{"compound": "monoclinic CoNiAl2", "space_group": "P2_1, #4", "method": "PW91", "remark": "doubtful: it includes the strain energy of another functional's geometry", "ΔEf [eV/atom]": -0.52}